crystal & space group & system & functional & remark & energy difference ΔE with respect to the Cmm2 ordered configuration [meV atom⁻¹] \\
\hline
Ga$_2$In$_2$PAs$_3$ & No. 35 & ordered, space group P1, 67% unlike pairs & DFT-PBEsol & - & -0.001 \\
In$_2$Ga$_2$P$_3$As & No. 9 & - & sX-LDA & doubtful: it includes the strain energy of another functional's geometry & 5.209 \\
V2MoO8 & C2 & - & r2SCAN+rVV10 & doubtful: it includes the strain energy of another functional's geometry & 1.631 \\